Simulation summary

PtW4 (space group R-3m), using the V4Pt cell parameters by r2SCAN => density of states within about 0.2 eV of the Fermi level 0.725 states/eV per atom, Drude plasma energy (mean over directions) 6.001 eV, Drude plasma energy (in the basal plane) 5.552 eV, resistivity times mean free path, ρλ (mean over directions) 7.388 10⁻¹⁶ Ω m², resistivity times mean free path, ρλ (in the basal plane) 8.412 10⁻¹⁶ Ω m², resistivity times mean free path, ρλ (along c) 5.941 10⁻¹⁶ Ω m²
Al3InP2As2 (space group Amm2), +2.4% strain applied along the [100] axis by HSE06 => calculated smallest direct gap 2.031 eV